When cubic Sn12InAu4 (space group Im-3) is calculated with r²SCAN, the 5d-projected electron count per Au site in the occupied bands is 9.5, the Au 5d-band center vs. E_F (occupied states) is -5.36 eV, the 5s-projected electron count per In site in the occupied bands is 1.8, the In 5s-band center vs. E_F (occupied states) is -4.01 eV, the 5p-projected electron count per In site in the occupied bands is 1.2 and the In 5p-band center vs. E_F (occupied states) is -3.83 eV. When rhombohedral PaTlF6 (space group R-3m) is calculated with r²SCAN, the 6s-projected electron count per Tl site in the occupied bands is 1.9, the occupied Tl 6s band center relative to the valence band maximum is -1.42 eV, the 6p-projected electron count per Tl site in the occupied bands is 0.3, the occupied Tl 6p band center relative to the valence band maximum is -3.41 eV, the 6d-projected electron count per Pa site in the occupied bands is 1.3 and the occupied Pa 6d band center relative to the valence band maximum is -3.73 eV. When monoclinic TaThLa2O6Cl3 (space group Pm) is calculated with r²SCAN, the 5f-projected electron count per Th site in the occupied bands is 0.6, the occupied Th 5f band center relative to the valence band maximum is -1.77 eV, the 5d-projected electron count per Ta site in the occupied bands is 2.3, the occupied Ta 5d band center relative to the valence band maximum is -3.48 eV, the 2p-projected electron count per O site in the occupied bands is 4.8 and the occupied O 2p band center relative to the valence band maximum is -1.98 eV. We ran r²SCAN on SrAgSn3 (space group Cmcm) and found that its 4d-projected electron count per Ag site in the occupied bands is 9.8, its Ag 4d-band center vs. E_F (occupied states) is -5.42 eV, its 5s-projected electron count per Sn site in the occupied bands is 1.6, its Sn 5s-band center vs. E_F (occupied states) is -7.31 eV, its 5p-projected electron count per Sn site in the occupied bands is 2.9 and its Sn 5p-band center vs. E_F (occupied states) is -3.03 eV. When monoclinic HfMn2Te4 (space group C2/m) is calculated with r²SCAN+rVV10, the 3d-projected electron count per Mn site in the occupied bands is 5.4, the occupied Mn 3d band center relative to the valence band maximum is -3.39 eV, the 5d-projected electron count per Hf site in the occupied bands is 2.9, the 5s-projected electron count per Te site in the occupied bands is 1.8, the occupied Te 5s band center relative to the valence band maximum is -11.34 eV and the 5p-projected electron count per Te site in the occupied bands is 4.6. When CaGe2 (space group P63mc) is calculated with r²SCAN, the 4s-projected electron count per Ge site in the occupied bands is 1.5, the Ge 4s-band center vs. E_F (occupied states) is -9.38 eV, the 4p-projected electron count per Ge site in the occupied bands is 3.1 and the Ge 4p-band center vs. E_F (occupied states) is -3.74 eV. We ran r²SCAN on tetragonal SnIn9Mg2 (space group P4/mmm) and found that its 5p-projected electron count per Sn site in the occupied bands is 2.2 and its Sn 5p-band center vs. E_F (occupied states) is -3.18 eV. We ran r²SCAN on rhombohedral Ir3CoNa4S8 (space group R-3m) and found that its 3d-projected electron count per Co site in the occupied bands is 7.6, its occupied Co 3d band center relative to the valence band maximum is -1.70 eV, its 5d-projected electron count per Ir site in the occupied bands is 7.6, its occupied Ir 5d band center relative to the valence band maximum is -2.66 eV, its 3p-projected electron count per S site in the occupied bands is 4.7 and its occupied S 3p band center relative to the valence band maximum is -3.81 eV. We ran r²SCAN on hexagonal Al9Ni2Ba (space group P6/mmm) and found that its 5p-projected electron count per Ba site in the occupied bands is 5.9, its Ba 5p-band center vs. E_F (occupied states) is -14.18 eV, its 3d-projected electron count per Ni site in the occupied bands is 8.9, its Ni 3d-band center vs. E_F (occupied states) is -3.41 eV, its 3p-projected electron count per Al site in the occupied bands is 2.3 and its Al 3p-band center vs. E_F (occupied states) is -4.14 eV. We ran r²SCAN on orthorhombic SnTi3C (space group Cmcm) and found that its 2p-projected electron count per C site in the occupied bands is 3.4 and its C 2p-band center vs. E_F (occupied states) is -3.60 eV. We ran r²SCAN+rVV10 on C9H16N2O4S (space group P21) and found that its 2p-projected electron count per N site in the occupied bands is 3.9, its occupied N 2p band center relative to the valence band maximum is -5.09 eV, its 3p-projected electron count per S site in the occupied bands is 1.9 and its occupied S 3p band center relative to the valence band maximum is -6.86 eV. When tetragonal Cu3MgSr2Ge4 (space group P-4m2) is calculated with r²SCAN, the 3d-projected electron count per Cu site in the occupied bands is 9.7, the Cu 3d-band center vs. E_F (occupied states) is -3.17 eV, the 4s-projected electron count per Ge site in the occupied bands is 1.6, the Ge 4s-band center vs. E_F (occupied states) is -8.26 eV, the 4p-projected electron count per Ge site in the occupied bands is 3.5 and the Ge 4p-band center vs. E_F (occupied states) is -2.44 eV. When C7H5ClO2Ru (space group P21/c) is calculated with r²SCAN+rVV10, the 2p-projected electron count per O site in the occupied bands is 4.4, the occupied O 2p band center relative to the valence band maximum is -6.26 eV, the 3p-projected electron count per Cl site in the occupied bands is 5.5 and the occupied Cl 3p band center relative to the valence band maximum is -1.74 eV. We ran r²SCAN+rVV10 on trigonal CeLaCs2Se4 (space group P-3m1) and found that its 5p-projected electron count per Cs site in the occupied bands is 6.0, its occupied Cs 5p band center relative to the valence band maximum is -9.36 eV, its 5d-projected electron count per La site in the occupied bands is 1.7, its 4f-projected electron count per La site in the occupied bands is 0.2, its occupied La 4f band center relative to the valence band maximum is -2.04 eV and its 5d-projected electron count per Ce site in the occupied bands is 1.7. When monoclinic CaMo2O10P2 (space group C2/c) is calculated with r²SCAN+U, the 4d-projected electron count per Mo site in the occupied bands is 3.8, the occupied Mo 4d band center relative to the valence band maximum is -4.17 eV, the 3p-projected electron count per P site in the occupied bands is 1.0, the occupied P 3p band center relative to the valence band maximum is -7.37 eV, the 2p-projected electron count per O site in the occupied bands is 5.0 and the occupied O 2p band center relative to the valence band maximum is -4.88 eV. When orthorhombic Ti2Mn6Ca7SrO24 (space group Amm2) is calculated with r²SCAN+U, the 3d-projected electron count per Mn site in the occupied bands is 4.8, the occupied Mn 3d band center relative to the valence band maximum is -4.08 eV, the 3d-projected electron count per Ti site in the occupied bands is 2.0, the occupied Ti 3d band center relative to the valence band maximum is -3.35 eV, the 2p-projected electron count per O site in the occupied bands is 5.1 and the occupied O 2p band center relative to the valence band maximum is -2.36 eV. When tetragonal YSr4Te5 (space group I4/m) is calculated with r²SCAN+rVV10, the 4d-projected electron count per Y site in the occupied bands is 2.0, the 5s-projected electron count per Te site in the occupied bands is 1.8, the Te 5s-band center vs. E_F (occupied states) is -12.25 eV, the 5p-projected electron count per Te site in the occupied bands is 5.2 and the Te 5p-band center vs. E_F (occupied states) is -3.84 eV. We ran r²SCAN on monoclinic ZnScSb2 (space group Cm) and found that its 3d-projected electron count per Sc site in the occupied bands is 2.0, its Sc 3d-band center vs. E_F (occupied states) is -2.04 eV, its 3d-projected electron count per Zn site in the occupied bands is 10, its Zn 3d-band center vs. E_F (occupied states) is -7.54 eV, its 5s-projected electron count per Sb site in the occupied bands is 1.7 and its Sb 5s-band center vs. E_F (occupied states) is -9.40 eV. We ran r²SCAN on tetragonal Cu4SrSi2 (space group I4/mcm) and found that its 3d-projected electron count per Cu site in the occupied bands is 9.7, its Cu 3d-band center vs. E_F (occupied states) is -3.48 eV, its 3p-projected electron count per Si site in the occupied bands is 3.6 and its Si 3p-band center vs. E_F (occupied states) is -3.35 eV. When MnTiTe4 (space group P2/m) is calculated with r²SCAN+rVV10, the 3d-projected electron count per Mn site in the occupied bands is 5.5, the Mn 3d-band center vs. E_F (occupied states) is -3.33 eV, the 3d-projected electron count per Ti site in the occupied bands is 2.8, the Ti 3d-band center vs. E_F (occupied states) is -2.29 eV, the 5s-projected electron count per Te site in the occupied bands is 1.9 and the Te 5s-band center vs. E_F (occupied states) is -11.12 eV. We ran r²SCAN+rVV10 on monoclinic Os2BaO8 (space group C2/m) and found that its 5p-projected electron count per Ba site in the occupied bands is 5.9, its occupied Ba 5p band center relative to the valence band maximum is -12.59 eV, its 5d-projected electron count per Os site in the occupied bands is 4.8, its occupied Os 5d band center relative to the valence band maximum is -7.25 eV, its 2p-projected electron count per O site in the occupied bands is 4.7 and its occupied O 2p band center relative to the valence band maximum is -4.79 eV. When monoclinic Sn2Au5Sb2 (space group C2/m) is calculated with r²SCAN+rVV10, the 5s-projected electron count per Sb site in the occupied bands is 1.8, the Sb 5s-band center vs. E_F (occupied states) is -9.53 eV, the 5p-projected electron count per Sb site in the occupied bands is 3.4 and the Sb 5p-band center vs. E_F (occupied states) is -3.82 eV. We ran r²SCAN+rVV10 on C24H32N8O6S2 (space group P-1) and found that its 2p-projected electron count per N site in the occupied bands is 3.6, its occupied N 2p band center relative to the valence band maximum is -5.13 eV, its 3p-projected electron count per S site in the occupied bands is 1.5 and its occupied S 3p band center relative to the valence band maximum is -7.67 eV. When monoclinic Zn2Rb2O3 (space group C2/m) is calculated with r²SCAN, the 4p-projected electron count per Rb site in the occupied bands is 5.9, the occupied Rb 4p band center relative to the valence band maximum is -10.59 eV, the 3d-projected electron count per Zn site in the occupied bands is 9.9, the occupied Zn 3d band center relative to the valence band maximum is -5.03 eV, the 2p-projected electron count per O site in the occupied bands is 5.4 and the occupied O 2p band center relative to the valence band maximum is -2.01 eV. When monoclinic Ga3ZnIr2Ca2 (space group Cm) is calculated with r²SCAN, the 4p-projected electron count per Ga site in the occupied bands is 2.4 and the Ga 4p-band center vs. E_F (occupied states) is -3.05 eV. When orthorhombic FeCrP2 (space group Pmc21) is calculated with r²SCAN, the 3d-projected electron count per Cr site in the occupied bands is 5.3, the Cr 3d-band center vs. E_F (occupied states) is -2.41 eV, the 3d-projected electron count per Fe site in the occupied bands is 7.0, the Fe 3d-band center vs. E_F (occupied states) is -2.45 eV, the 3p-projected electron count per P site in the occupied bands is 3.5 and the P 3p-band center vs. E_F (occupied states) is -4.84 eV. We ran r²SCAN+rVV10 on orthorhombic calcium chloride (space group Pnnm) and found that its 3p-projected electron count per Cl site in the occupied bands is 5.8 and its occupied Cl 3p band center relative to the valence band maximum is -1.07 eV. We ran r²SCAN on orthorhombic FeMgB14 (space group Imma) and found that its 3d-projected electron count per Fe site in the occupied bands is 6.6, its occupied Fe 3d band center relative to the valence band maximum is -2.80 eV, its 2p-projected electron count per B site in the occupied bands is 2.5 and its occupied B 2p band center relative to the valence band maximum is -5.81 eV. We ran r²SCAN on tetragonal Zn4Cu8Ba (space group I4/mmm) and found that its 5p-projected electron count per Ba site in the occupied bands is 6.0, its Ba 5p-band center vs. E_F (occupied states) is -13.33 eV, its 3d-projected electron count per Cu site in the occupied bands is 9.8, its Cu 3d-band center vs. E_F (occupied states) is -3.07 eV, its 3d-projected electron count per Zn site in the occupied bands is 10 and its Zn 3d-band center vs. E_F (occupied states) is -7.68 eV. We ran r²SCAN on tetragonal Zn4Ir2La (space group P42/mnm) and found that its 5d-projected electron count per La site in the occupied bands is 2.4, its La 5d-band center vs. E_F (occupied states) is -3.14 eV, its 4f-projected electron count per La site in the occupied bands is 0.3, its La 4f-band center vs. E_F (occupied states) is -1.85 eV, its 5d-projected electron count per Ir site in the occupied bands is 8.5 and its Ir 5d-band center vs. E_F (occupied states) is -2.30 eV. We ran r²SCAN on tetragonal K5NbC8N8 (space group I-4) and found that its 2p-projected electron count per N site in the occupied bands is 3.7 and its occupied N 2p band center relative to the valence band maximum is -4.74 eV. We ran r²SCAN+U on monoclinic MnBi2F8 (space group C2/m) and found that its 6s-projected electron count per Bi site in the occupied bands is 1.9, its occupied Bi 6s band center relative to the valence band maximum is -7.84 eV, its 6p-projected electron count per Bi site in the occupied bands is 0.9, its occupied Bi 6p band center relative to the valence band maximum is -4.69 eV, its 3d-projected electron count per Mn site in the occupied bands is 5.1 and its occupied Mn 3d band center relative to the valence band maximum is -1.32 eV.